Compound	Space group	Theory	Net magnetic moment [μB per atom]
CMgN3ScTi2	P4/mmm	r2SCAN meta-GGA	0.00
Cd3F18Y4	I-43m	r2SCAN meta-GGA	0.00
CrGaO5Si	Pnnm	r2SCAN meta-GGA	0.00
AuCsIn3Tl	P4/mmm	r2SCAN+rVV10	0.00